First-principles data

(11-20)-oriented hexagonal PbFrCO3F surface (P-6m2, hexagonal), slab thickness = 10.8 Å
functional: N12-SX
remark: doubtful: the cells may differ in a second way, such as a distortion that only some of them made, so their differences needn't come from the stated change
calculated band gap: 4.88 eV

monoclinic ordered W0.75Mo0.25S0.5Se1.5 (Cm, monoclinic)
functional: rVV10
calculated widest gap near the Fermi level: 0.892 eV
calculated gap between filled and empty levels: 0.892 eV

(10-10)-oriented hexagonal Al2GaC surface (P63/mmc, hexagonal), slab thickness = 10.6 Å
functional: LDA
remark: doubtful: it includes the strain energy of another functional's geometry
surface energy: 1.57 J/m²

TiZnGa, (11-20) film, about 8 Å thick, with In for the outermost Ga
functional: PBEsol
work function: 4.57 eV

(100)-oriented orthorhombic Pd3Se surface (Cmcm, orthorhombic), slab thickness = 3.8 Å
functional: HSE06
remark: doubtful: it includes the strain energy of another functional's geometry
surface energy: 1.24 J/m²

(11-20)-oriented trigonal InIr2O6 surface (P-31m, trigonal), slab thickness = 10.2 Å
functional: r2SCAN
remark: doubtful: the cells may differ in a second way, such as a distortion that only some of them made, so their differences needn't come from the stated change
magnetic moment: 0.11 μB per atom

orthorhombic Au3SbBi2 (Cmcm, orthorhombic)
functional: AM05
remark: doubtful: it includes the strain energy of another functional's geometry
formation energy: 0.04 eV per atom

B2 CuPd
functional: LDA
density of states within about 0.4 eV of the Fermi level: 1.131 states/eV per atom